{"formula": "(010)-oriented PtNi3Si4 surface", "sg": "No. 11", "case": "film thickness 8.5 Å", "xc": "vdW-DF-cx", "N(E) within ~0.2 eV of EF [states/eV per atom]": 0.326}
{"formula": "(100)-oriented Ta7Mo surface", "sg": "No. 139", "case": "film thickness 11.5 Å", "xc": "r²SCAN+rVV10", "N(E) within ~0.2 eV of EF [states/eV per atom]": 1.172}
{"formula": "(001)-oriented VW2 surface", "sg": "No. 139", "case": "film thickness 9.2 Å", "xc": "r²SCAN+rVV10+SOC", "N(E) within ~0.2 eV of EF [states/eV per atom]": 1.188}
{"formula": "(110)-oriented TaTcIrAl surface", "sg": "No. 216", "case": "film thickness 10.9 Å", "xc": "rev-vdW-DF2", "N(E) within ~0.2 eV of EF [states/eV per atom]": 0.487}
{"formula": "iridium monoboride (IrB)", "sg": "No. 187", "case": "(11-20) facet, film thickness 13.6 Å", "xc": "r²SCAN+SOC", "N(E) within ~0.2 eV of EF [states/eV per atom]": 0.416}
{"formula": "MnAu2Zn", "case": "(110)-oriented film, thickness ≈ 9 Å", "xc": "PBEsol", "N(E) within ~0.2 eV of EF [states/eV per atom]": 0.476, "spin polarisation of the electronic states near the Fermi level [%]": -20.95, "maximum local spin moment [μB]": 4.107}
{"formula": "(110)-oriented MgNb2Ir3 surface", "sg": "No. 123", "case": "film thickness 4.1 Å", "xc": "r2SCAN", "remark": "doubtful", "N(E) within ~0.2 eV of EF [states/eV per atom]": 0.682}
{"formula": "Y4Au3Zn", "sg": "No. 123", "xc": "vdW-DF-cx", "N(E) within ~0.2 eV of EF [states/eV per atom]": 0.625}
{"formula": "Pt6Cu5Sb", "case": "(001) film, about 12 Å thick (on the ordered crystal's own axes)", "xc": "PBEsol", "N(E) within ~0.2 eV of EF [states/eV per atom]": 0.478}
{"formula": "(11-20)-oriented YHfP2 surface", "sg": "No. 166", "case": "film thickness 7.6 Å", "xc": "HISS+SOC", "N(E) within ~0.2 eV of EF [states/eV per atom]": 0.325}
{"formula": "(010)-oriented CaMg5Ag2 surface", "sg": "No. 71", "case": "film thickness 8.7 Å", "xc": "r²SCAN+D3(BJ)-ATM", "remark": "doubtful", "N(E) within ~0.2 eV of EF [states/eV per atom]": 0.548}
{"formula": "BaMgIn3", "case": "(100)-oriented film, thickness ≈ 7 Å", "xc": "optPBE-vdW", "N(E) within ~0.2 eV of EF [states/eV per atom]": 0.831}
{"formula": "(10-10)-oriented Cr2Al surface", "sg": "No. 164", "case": "film thickness 7.0 Å", "xc": "HSE06", "N(E) within ~0.2 eV of EF [states/eV per atom]": 0.588}
{"formula": "FeCo2Ni4", "sg": "R3m", "xc": "r2SCAN", "N(E) within ~0.2 eV of EF [states/eV per atom]": 0.919, "spin polarisation of the electronic states near the Fermi level [%]": -70.41, "maximum local spin moment [μB]": 2.878}
{"formula": "Fe6Co2N", "case": "(101) film, about 8 Å thick (on the ordered crystal's own axes), with Mn for the outermost Co", "xc": "PBEsol", "N(E) within ~0.2 eV of EF [states/eV per atom]": 0.993, "spin polarisation of the electronic states near the Fermi level [%]": -33.58, "maximum local spin moment [μB]": 3.515}
{"formula": "Ta3WC3", "sg": "No. 160", "xc": "HISS", "N(E) within ~0.2 eV of EF [states/eV per atom]": 0.392}